DFT results

Within DFT-r2SCAN, a Ga atom (bonded to 3 O and 1 H; to 4 O without the defect; 1.71 Å from the defect) at an O vacancy holding one H (charge +1; as H on metal; the missing O was bonded to 3 Ga; nearest metals Ga at 1.7 Å, Ga at 1.9 Å, Ga at 2.0 Å, Zn at 3.5 Å and Zn at 3.5 Å) in amorphous indium gallium zinc oxide with an atomic ratio of In:Ga:Zn = 1:3:2 (remark: not checked against measurements; a learned potential made the glass; without the cell's charged background, about 0.2 eV higher per unit of positive charge; with the core hole its sign may differ) is found to have an initial-state Ga 1s core-level binding energy shift relative to the Ga average in the defect-free film of 0.98 eV and a defect-induced initial-state shift in the Ga 1s binding energy of the same atom of 0.89 eV.